Mg2CdGeSe4 (Cm) by DFT-LDA (remark: doubtful: it includes the strain energy of another functional's geometry) → energy of formation -0.8 eV per atom
orthorhombic W₂CoAg (Pmm2) by DFT (PBEsol) → energy of formation 0.5 eV per atom
monoclinic La₃Hg₂Sn₄ (C2/m) by PET-OMAD-S (machine-learned potential) → energy of formation -0.7 eV per atom
hexagonal BaNi₄O₇ (P6₃/m) by DFT (PBEsol) → energy of formation -1.2 eV per atom